First-principles data

r²SCAN predicts that neutral As_In (site 7 of 7) in monoclinic In7GaAsSb7 (space group Cm, monoclinic) (cell size N_atoms = 48) has a theoretical gap between filled and empty levels of 0.000 eV.

HSEsol gives Sb_Te (site 1 of 3) in monoclinic WMoSTe3 (space group Cm, monoclinic) (1 out of 12) a theoretical gap between filled and empty levels of 0.000 eV.

LDA gives orthorhombic CsRbHgSn (space group Amm2, orthorhombic) a theoretical gap between filled and empty levels of 0.162 eV.

HISS gives neutral V_In (site 2 of 4) in monoclinic In4Ga3P6As (space group Cm, monoclinic) (cell size N_atoms = 42) a theoretical gap between filled and empty levels of 0.000 eV.